First-principles data

interstitial O2 in low-density a-InGaZnO4 (5.53 g/cm³), at a void-edge site hosting molecular O2 (S = 1) at q = 0, one O coordinated to Zn at 2.38 Å and the other to no metal; DD-PBE0 (remark: a learned potential made the glass; not checked against measurements, and a related check on crystals missed; one site in one model); effective correlation energy U: 0.41 eV